DFT results

HSE06 hybrid DFT run on KTcO5P (C2/c) finished: energy of formation = -2.02 eV/atom
r2SCAN meta-GGA run on NiFe (Pm-3m) finished: energy of formation = 0.04 eV/atom
r2SCAN meta-GGA run on Rh2MgH6 (I4/mmm) finished: energy of formation = -0.10 eV/atom
r2SCAN meta-GGA run on SnMn2Se4 (C2/m) finished: energy of formation = -0.64 eV/atom
r2SCAN+rVV10 run on FeBaNS (Cmcm) finished: energy of formation = -1.23 eV/atom
r2SCAN meta-GGA run on Ag2HgI4 (I-4) finished: energy of formation = -0.34 eV/atom
r2SCAN meta-GGA run on Sn7Au5Mg5 (R3m) finished: energy of formation = -0.38 eV/atom
r2SCANh run on Sc3AlO6 (R3) finished: energy of formation = -3.69 eV/atom
r2SCAN+D4 run on phosphorus pentasulfide (R-3) finished: energy of formation = -0.21 eV/atom; vs expt.: P4S10 (P-1): formation enthalpy = -309.2 kJ/mol, or -0.2289 eV/atom (298 K)
r2SCAN+rVV10 run on Hg2GeO4 (Fddd) finished: energy of formation = -1.05 eV/atom
r2SCAN+U run on NiKF4 (P-62m) finished: energy of formation = -2.32 eV/atom
r2SCAN meta-GGA run on IrBi2 (P21/c) finished: energy of formation = -0.06 eV/atom